First-principles data

Ir2TaMg in #225 by r²SCAN -> formation energy -0.6 eV per atom
tetragonal calcium tungstate by r²SCAN -> calculated smallest direct gap 4.489 eV